Simulation summary

According to PBEsol, the Tl PKA in GaAs (ε = −1.72%) has a Frenkel energy of 4.78 eV and a ΔV_rel of the defect pair of -6.88 Å³.
At the PBEsol level, the Cd PKA in AlP (ε = +1.5%) shows a Frenkel energy of 4.74 eV.